DFT results

half-Heusler ZrNiBi
functional: r²SCAN
C_abs/V of a small sphere in water (400–700 nm): 8.0 μm²/μm³
C_abs/V of a small sphere in water (700–1350 nm): 7.0 μm²/μm³

Cu₂PdGeS₄ [I4̄2m]
functional: r²SCAN
C_abs/V of a small sphere in water (400–700 nm): 13 μm²/μm³
C_abs/V of a small sphere in water (700–1350 nm): 18 μm²/μm³

CaZn₄Ge₃ [P4/mmm]
functional: r²SCAN
C_abs/V of a small sphere in water (400–700 nm): 8.8 μm²/μm³
C_abs/V of a small sphere in water (700–1350 nm): 3.6 μm²/μm³

Ba₅Zn₄Ga [P4/mmm]
functional: r²SCAN
C_abs/V of a small sphere in water (400–700 nm): 36 μm²/μm³
C_abs/V of a small sphere in water (700–1350 nm): 7.3 μm²/μm³